Computed values

WC predicts that the (001) surface of Ta2NbSi6 in C222 (19.7 Å film) has a density of states within about 0.2 eV of the Fermi energy of 0.560 states/eV per atom.

DFT (r2SCAN) predicts that the (11-20) surface of L11 PtPd in R-3m (7.0 Å film) has a density of states within about 0.2 eV of the Fermi energy of 1.717 states/eV per atom.

DFT-PBEsol gives a (10-10)-oriented surface of omega-phase Ti (6.6 Å slab) a density of states within about 0.2 eV of the Fermi energy of 1.783 states/eV per atom.

DFT-PBEsol predicts that a (11-20)-oriented surface of Ba2 N1 in R-3m (3.9 Å slab) has a density of states within about 0.2 eV of the Fermi energy of 0.608 states/eV per atom.

In the lab, Fe2As (P4/nmm) shows an ordered moment of 2.05 μB (Cu2Sb type, for Fe, site M(II)). DFT-PBEsol gives Fe2As in P4/nmm a density of states within about 0.2 eV of the Fermi energy of 0.996 states/eV per atom, a spin polarisation of the electronic states near the Fermi level of -73.97 % and a maximum spin magnetic moment on a single atom of 2.176 Bohr magnetons.

vdW-DF-C09 predicts that the (10-10) surface of ReRu in R-3m (6.3 Å film) has a density of states within about 0.2 eV of the Fermi energy of 0.990 states/eV per atom.

DFT-PBE predicts that a (110)-oriented surface of CsCl-type TaW (11.5 Å slab) has a density of states within about 0.2 eV of the Fermi energy of 0.798 states/eV per atom.

revPBE predicts that the (110) surface of V in Im-3m (12.6 Å film) has a density of states within about 0.2 eV of the Fermi energy of 1.619 states/eV per atom.

DFT-PBEsol gives a thin (10-10)-oriented layer of Ru (t ≈ 9 Å, outermost Ru atoms replaced with Mo) a density of states within about 0.2 eV of the Fermi energy of 1.053 states/eV per atom.

DFT-PBEsol gives a (110)-oriented surface of Fe1 W3 in Fm-3m (8.7 Å slab) a density of states within about 0.2 eV of the Fermi energy of 1.036 states/eV per atom, a spin polarisation of the electronic states near the Fermi level of 1.20 % and a maximum spin magnetic moment on a single atom of 1.978 Bohr magnetons.

DFT-PBE gives a (100)-oriented surface of Ge1 Mo1 Si1 in Pnma (6.2 Å slab) a density of states within about 0.2 eV of the Fermi energy of 0.577 states/eV per atom.

DFT (LDA) gives a (001)-oriented surface of Cu (10.9 Å slab) a density of states within about 0.2 eV of the Fermi energy of 0.301 states/eV per atom.

DFT-PBE predicts that a (11-20)-oriented surface of P1 W1 in P-6m2 (9.6 Å slab) has a density of states within about 0.2 eV of the Fermi energy of 0.728 states/eV per atom.

DFT (r2SCAN) gives a (10-11)-oriented surface of Fe3 Ni2 in R-3m (9.9 Å slab) a density of states within about 0.2 eV of the Fermi energy of 1.004 states/eV per atom, a spin polarisation of the electronic states near the Fermi level of -70.91 % and a maximum spin magnetic moment on a single atom of 3.086 Bohr magnetons.

PBE+D3(BJ) predicts that an isolated sheet of Ge1 P1 Te2 Ti1 in R3m (2-layer stack) has a density of states within about 0.2 eV of the Fermi energy of 0.447 states/eV per atom.

DFT-PBEsol predicts that a (010)-oriented surface of Mo2 S4 Ti1 in C2/m (4.7 Å slab) has a density of states within about 0.2 eV of the Fermi energy of 0.442 states/eV per atom.